MnNpBr5 (space group C2/c, monoclinic) by HSE06 => theoretical band gap E_g 3.48 eV
TiNb3Mn8 (space group Cm) by r2SCAN => electronic DOS at the Fermi energy 0.68 per eV per atom
C10H16Ag2I4N4 (space group P-1, triclinic) by r2SCAN+rVV10 shifted to the HSE06 gap => n(0) 1.88, optical permittivity ε_opt 3.54, optical constant n at 589 nm 1.93, long-wavelength refractive-index anisotropy 0.125, birefringence at 589 nm 0.136, Abbe number (ν_d) 24
Li2CoI4 (space group I-42m, tetragonal) by r2SCAN+U+rVV10 => abs(m_spin) on Co (SOC) 2.60 μ_B
Mn2Ni2IrPtAl2 (space group P-4m2, tetragonal) by r2SCAN => mean atoms-in-molecules (AIM) charge on Mn 0.83 e, mean atoms-in-molecules (AIM) charge on Ni -0.48 e, mean atoms-in-molecules (AIM) charge on Ir -2.50 e, mean atoms-in-molecules (AIM) charge on Pt -2.22 e, mean atoms-in-molecules (AIM) charge on Al 2.01 e
La8Sn2Si (space group C2/m, monoclinic) by r2SCAN => electronic density of states N(E_F) with SO coupling 1.03 per eV per atom
yttrium(III) telluride (Y2Te3) (space group R-3, rhombohedral) by r2SCAN => r2SCAN-calculated gap in the absence of spin-orbit effects 1.27 eV
C16H32CoN2O16P4 (space group P-1, triclinic) by r2SCAN+rVV10 => mean Bader atomic volume of nitrogen 12.5 Å³, mean Bader atomic volume of hydrogen 4.7 Å³, mean Bader atomic volume of cobalt 9.1 Å³, mean Bader atomic volume of carbon 10.2 Å³, mean Bader atomic volume of phosphorus 2.9 Å³, mean Bader atomic volume of oxygen 17.0 Å³
Cs3Gd(PO4)2 (space group P21, monoclinic) by r2SCAN => saturation magnetisation μ_0M_s 0.30 T
V2Ru3Pt3 (space group Pmmm, orthorhombic) by r2SCAN => bare plasma frequency ω_pl 4.76 eV, Fermi velocity v_F (rms) 5.03 ×10⁵ m/s, ρλ 11.5 ×10⁻¹⁶ Ω m², lowest Drude plasma frequency 3.86 eV, largest principal plasma frequency 5.38 eV, ρλ product along the best axis 9.44 ×10⁻¹⁶ Ω m²
CuPd2O4 (space group Fd-3m, cubic) by r2SCAN+U => mean Bader atomic volume of copper 13.3 Å³, mean Bader atomic volume of palladium 11.7 Å³, mean Bader atomic volume of oxygen 11.0 Å³
Mn5Fe (space group Cmmm) by r2SCAN => cell volume per atom 13.5 Å³/atom